Computed values

## La2S3 (Pnma)
r2SCAN results
depth of the self-trapped hole's level: 0.53 eV
hole self-trapping energy: 0.10 eV

## Cu3InO6 (R-3), (10-11) surface
r2SCAN results
surface energy: 0.63 J/m²

## rhombohedral Ca$_3$Au$_4$ (R$\bar{3}$, rhombohedral)
r2SCAN results
energy of formation: -0.82 eV per atom

## triclinic Mg$_8$Hg$_3$MoS$_{12}$ (P1, triclinic)
r2SCAN results
density: 3.78 g/cm³
energy above competing phases: 182 meV/atom
cohesive energy: 3.44 eV/atom

## Ruddlesden–Popper antiperovskite Li$_7$O$_2$Br$_3$
r2SCAN results
net moment: 0.00 μB per atom

## hexagonal K$_6$ZnS$_4$ (P6$_3$mc, hexagonal)
r2SCAN+rVV10 results
net moment: 0.00 μB per atom

## tetragonal ZnGaAlTe$_4$ (I$\bar{4}$, tetragonal)
r2SCAN results
net moment: 0.00 μB per atom

## rhombohedral Cu$_8$BeAl$_7$O$_{16}$ (R$\bar{3}$m, rhombohedral)
B3LYP results
volume: 10.0 Å³ per atom